{"compound": "Ag2InBS4", "space_group": "No. 82", "system": "(110) slab", "method": "r2SCAN", "surface energy σ [J/m^2]": 0.4}
{"compound": "SrRhAl4", "space_group": "No. 51", "system": "(001) slab", "method": "r2SCAN", "surface energy σ [J/m^2]": 0.9}
{"compound": "BiOS", "space_group": "No. 139", "system": "(001) slab", "method": "r2SCAN+rVV10", "remark": "may be polar", "surface energy σ [J/m^2]": 0.7}
{"compound": "Sc4Mg3Zn", "space_group": "P4/mmm", "system": "(104) surface", "method": "r2SCAN", "surface energy σ [J/m^2]": 1.1}
{"compound": "Nd(HCO2)(SO4)·H2O", "space_group": "P41", "system": "(110) surface", "method": "r2SCAN+rVV10", "surface energy σ [J/m^2]": 0.6}
{"compound": "TlAs3O8", "space_group": "No. 147", "system": "(0001) slab", "method": "r2SCAN", "remark": "may be polar", "surface energy σ [J/m^2]": 1.1}
{"compound": "Cu8Ga", "space_group": "No. 139", "system": "(211) slab", "method": "r2SCAN", "surface energy σ [J/m^2]": 1.6}
{"compound": "TlBiP2Se6", "space_group": "No. 14", "system": "(100) slab", "method": "r2SCAN+rVV10", "surface energy σ [J/m^2]": 0.2}
{"compound": "Cu2O", "space_group": "Pn-3m", "system": "(111) surface", "method": "r2SCAN", "surface energy σ [J/m^2]": 0.8}
{"compound": "Mn5Co6Ga", "space_group": "Cmmm", "system": "(132) surface", "method": "r2SCAN", "surface energy σ [J/m^2]": 2.3}
{"compound": "Dy2(SeO4)3", "space_group": "No. 60", "system": "(100) slab", "method": "r2SCAN", "surface energy σ [J/m^2]": 0.5}
{"compound": "wurtzstannite Cu2ZnGeS4", "system": "(110) slab", "method": "r2SCAN", "surface energy σ [J/m^2]": 0.3}
{"compound": "Ag2GaBSe4", "space_group": "I-4", "system": "(110) surface", "method": "r2SCAN+rVV10", "surface energy σ [J/m^2]": 0.7}
{"compound": "Y2Co17", "space_group": "No. 166", "system": "(10-10) slab", "method": "r2SCAN", "surface energy σ [J/m^2]": 2.2}
{"compound": "Li2YTa2O7", "space_group": "I4/mmm", "system": "(001) surface", "method": "r2SCAN", "remark": "perhaps lowered by a distortion", "surface energy σ [J/m^2]": 0.9}
{"compound": "hollandite-type MnO2", "system": "(130) slab", "method": "r2SCAN+U", "surface energy σ [J/m^2]": 1.1}